formula & system & method & remark & result \\
\hline
polar orthorhombic (Pca21) ZrO$_{2}$ with Gd on 12.5% of the cation sites and compensating vacancies on 3.12% of the O sites & film orientation (111), biaxial strain 0%, alloy model: one Zr$_{28}$Gd$_{4}$O$_{62}$ SQS, domain state: single, tensor axes: 1 = long axis, 3 = P direction from the fluorite reference & r²SCAN+rVV10 & not checked against measurements; a more distorted form of the stress-free polar phase is lower & elastic constant C11 330 GPa; elastic constant C22 360 GPa; elastic constant C33 373 GPa; elastic constant C23 133 GPa; elastic constant C13 118 GPa; elastic constant C12 140 GPa \\
aluminum-doped wurtzite Ga$_{0.75}$Sc$_{0.25}$N (33.3% of cation sites) & single-domain, fully relaxed Ga$_{20}$Al$_{16}$Sc$_{12}$N$_{48}$ supercell, one special quasi-random structure & LDA & not checked against measurements & elastic constant C11 313 GPa; elastic constant C12 151 GPa; elastic constant C13 129 GPa; elastic constant C33 256 GPa; elastic constant C44 87 GPa \\